Computed values

V$_8$Sn (I4/mmm) by r²SCAN => maximum ρλ over the transport axes 27.1 ×10⁻¹⁶ Ω m²